| Crystal | Symmetry | Case | Theory | Remark | Result |
|---|---|---|---|---|---|
| beta-cristobalite SiO2 | I-42d | +4.5% biaxial strain in the (110) plane, other dimensions held | Tersoff (force field) | - | strain energy E_s 34.15 meV per atom; average in-plane stress (σ_xx + σ_yy)/2 (tensile > 0) 7.212 GPa |
| hexagonal-diamond Ge | P6_3/mmc | +2% uniaxial deformation along [1-100], cell otherwise fixed | GFN1-xTB (tight binding) | - | strain energy E_s 3.440 meV per atom; uniaxial stress (+ tensile, − compressive) 2.239 GPa |
| scheelite-type BaMoO4 | I4_1/a | +2.4% uniaxial deformation along [100], cell otherwise fixed | r²SCAN | - | strain energy E_s 2.828 meV per atom; uniaxial stress (+ tensile, − compressive) 2.209 GPa |
| In6P4SbAs | Cm | +3% biaxial strain in the (010) plane | SevenNet-0 (machine-learned potential) | - | strain energy E_s 12.35 meV per atom; average in-plane stress (σ_xx + σ_yy)/2 (tensile > 0) 2.253 GPa |
| hexagonal BN | - | uniaxial [11-20] strain of +0.5% | rev-vdW-DF2 | - | strain energy E_s 0.553 meV per atom; uniaxial stress (+ tensile, − compressive) 4.174 GPa |
| AlB2-type MgB2 | - | uniaxial [11-20] strain of -3% | mBEEF | doubtful | strain energy E_s 10.79 meV per atom |
| MgZrIrIn | F-43m | uniaxial [110] strain of -3% | PET-OMat-S (machine-learned potential) | - | strain energy E_s 6.767 meV per atom; uniaxial stress (+ tensile, − compressive) -3.915 GPa |
| TiSnPtS6 | R3 | biaxial ε_∥ = +1.2%, (0001) plane | LDA | doubtful: the cells may differ in a second way, such as a distortion that only some of them made, so their differences needn't come from the stated change | strain energy E_s 2.499 meV per atom |
| YScN2 | Pmmn | biaxial ε_∥ = -0.75%, (001) plane | PBEsol | - | strain energy E_s 2.027 meV per atom; average in-plane stress (σ_xx + σ_yy)/2 (tensile > 0) -3.151 GPa |
| ordered Mg0.6Zn0.4O | I4/mmm | strained +3.6% in shear between [001] and [100] | PBEsol | - | strain energy E_s 4.424 meV per atom; shear stress σ_s 4.134 GPa |
| NaLuS2 | R-3m | +3% biaxial strain in the (0001) plane, other dimensions held | PET-MAD-S 1.6 (machine-learned potential) | - | strain energy E_s 17.12 meV per atom; average in-plane stress (σ_xx + σ_yy)/2 (tensile > 0) 4.020 GPa |
| AlB2N3 | Cm | -3% uniaxial strain along [100] | SCAN+rVV10 | - | strain energy E_s 6.919 meV per atom; uniaxial stress (+ tensile, − compressive) -8.320 GPa |
| Na2TlInBr4 | P2/m | +1.5% uniaxial strain along [100] | PBEsol | - | strain energy E_s 0.322 meV per atom; uniaxial stress (+ tensile, − compressive) 0.229 GPa |
| In5AlP4Sb2 | P3m1 | uniaxial [1-100] strain of -0.75% | r²SCAN+D3(BJ)-ATM+SOC | - | strain energy E_s 0.368 meV per atom; uniaxial stress (+ tensile, − compressive) -0.581 GPa |
| TiCo2Ga | Fm-3m | (001) in-plane biaxial strain of +4.5%, no out-of-plane cell relaxation | SevenNet-l3i5 (machine-learned potential) | - | strain energy E_s 49.63 meV per atom; average in-plane stress (σ_xx + σ_yy)/2 (tensile > 0) 12.71 GPa |
| thortveitite-type In2Ge2O7 | - | biaxial ε_∥ = +1.5%, (001) plane | PBEsol | - | strain energy E_s 3.202 meV per atom; average in-plane stress (σ_xx + σ_yy)/2 (tensile > 0) 2.609 GPa |
| AtCl3 | Cmc2_1 | strained +5.4% in shear between [100] and [001] | r²SCAN+D3(BJ) | - | strain energy E_s 1.219 meV per atom; shear stress σ_s 0.229 GPa |
| ordered Hg0.2Zn0.8S0.2Se0.8 | R3m | biaxial ε_∥ = +1%, (10-10) plane | r²SCAN | - | strain energy E_s 1.582 meV per atom; average in-plane stress (σ_xx + σ_yy)/2 (tensile > 0) 1.079 GPa |
| AgAuSn8 | C222 | biaxial ε_∥ = -2%, (100) plane | r²SCAN+SOC | doubtful | strain energy E_s 4.864 meV per atom |
| zinc blende HgTe | - | biaxial ε_∥ = -2.4%, (001) plane | Stillinger-Weber (force field) | - | strain energy E_s 6.074 meV per atom; average in-plane stress (σ_xx + σ_yy)/2 (tensile > 0) -1.219 GPa |
| SrHgSi | P6_3/mmc | uniaxial [0001] strain of +0.8% | SOGGA | - | strain energy E_s 0.264 meV per atom; uniaxial stress (+ tensile, − compressive) 0.465 GPa |
| ordered Cd0.2Zn0.8Se | R3m | biaxial ε_∥ = -2.25%, (0001) plane | Stillinger-Weber (force field) | - | strain energy E_s 8.964 meV per atom; average in-plane stress (σ_xx + σ_yy)/2 (tensile > 0) -2.646 GPa |
| thortveitite-type In2Si2O7 | - | uniaxial [001] strain of -1% | optB86b-vdW | - | strain energy E_s 0.578 meV per atom; uniaxial stress (+ tensile, − compressive) -1.375 GPa |
| ZnAlSbTe | R3m | +2% uniaxial deformation along [1-100], cell otherwise fixed | PBEsol | - | strain energy E_s 3.167 meV per atom; uniaxial stress (+ tensile, − compressive) 1.752 GPa |